Simulation summary

r2SCAN+rVV10 gives GeBi2Te4 [R-3m, No. 166] (R-3m configuration, 20% heteroatomic pairs) a ρ_calc of 7.259 g/cc, an average distance from each atom to its closest neighbor of 3.020 Å, a lattice constant a of 4.320 Å and a unit-cell parameter c of 85.02 Å. Measurements on GeBi2Te4 (hexagonal, R-3m) find a density of 7.54 g/cm³ (experimental density).
DFT-HSE06 gives PdPt3In4 [Im-3m, No. 229] (uniaxially strained by +0.75% along [110]) an electronic DOS in a window of about ±0.2 eV centered on the Fermi energy of 0.289 states/eV per atom, an energy relative to the unstrained structure of -0.711 meV/atom and a uniaxial tensile stress (negative in compression) of -0.278 GPa.
DFT-r2SCAN gives TiAl3Cu12 [Fmm2, No. 42] a lattice constant a of 8.432 Å, a cell parameter along the b axis of 10.22 Å, a unit-cell parameter c of 9.054 Å, a ρ_calc of 7.589 g/cc, an average distance from each atom to its closest neighbor of 2.528 Å and a shortest center-to-vertex distance in the Cu coordination polyhedron of 2.506 Å.
EAM (force field) gives MgZr4Co5 [P4/mmm] a volume of 16 Å³ per atom.
DFT-HSE06 gives Al6GaP4As3 [R3m, No. 160] a calculated energy gap of 1.8 eV.
DFT-r2SCAN gives CdMgSeTe [R3m, No. 160] a volume of 31 Å³ per atom.
TASK gives wurtzite zinc monoxide an electron effective mass m* of 0.25 m₀. In the lab, it shows an electron mass of 0.28 m_e (hexagonal (C6v), single crystal).
MS0 predicts that PIN [Fm-3m, No. 225] has a heat of formation of -1.8 eV atom⁻¹.
GLLB-SC predicts that indium digermanate [Fd-3m, No. 227] (ε_biax = +1.5% in the (111) plane) (remark: doubtful) has a reciprocal of the direction-averaged inverse hole effective mass of 2.057 m₀.
GAM predicts that zirconium(IV) telluride [P6_3mc, No. 186] has a calculated energy gap of 0.0 eV.
PET-OMat-S (machine-learned potential) predicts that Ti12FeCo3 [C2/m, No. 12] (ε_biax = -1% in the (001) plane) has a volume of 15 Å³ per atom.
HSE06+D3(BJ) predicts that C6H2B2F2Se4 [P-1] has a volume of 16 Å³ per atom.
DFT-r2SCAN gives Y3Ru2In [P4/mmm, No. 123] (+2% [100] uniaxial strain, lateral dimensions fixed) a calculated energy gap of 0.0 eV.
HSE06+D3 predicts that AsS2 [C2/m, No. 12] (uniaxially strained by +2% along [010]) has a calculated smallest direct gap of 2.261 eV, a reciprocal of the direction-averaged inverse hole effective mass of 0.398 m₀, an energy relative to the unstrained structure of 2.269 meV/atom and a uniaxial tensile stress (negative in compression) of 1.578 GPa.
DFT-HSE06 gives Sr2SiGeH12 [R-3m, No. 166] (ε_biax = +2.4% in the (0001) plane) an energy relative to the unstrained structure of 2.600 meV/atom and a direction-averaged in-plane stress σip (positive for tension) of 1.806 GPa.
DFT-PBEsol gives KTlZn2As2 [P-3m1, No. 164] a calculated energy gap of 0.4 eV.